Computed values

1. Nb<sub>5</sub>Ni in Cmmm, pressure: 15 GPa: PET-MAD-S 1.6 (machine-learned potential) (remark: without LO-TO splitting) maximum zone-center phonon frequency (no LO-TO splitting) 271 cm-1
2. NbCo<sub>2</sub>Cu in Fm-3m, biaxially strained by +1.5% in the (001) plane: HSE06 (remark: without LO-TO splitting) maximum zone-center phonon frequency (no LO-TO splitting) 250 cm-1